Cu at the (112̄2)[11̄00] symmetric tilt grain boundary of hcp Ru, substituted for Ru where the boundary is most open, one solute atom per 0.95 nm² of grain boundary by r2SCAN meta-GGA (remark: this method missed its lab check) → energy change on moving the solute from a substitutional site in bulk Ru to the segregation site -0.25 eV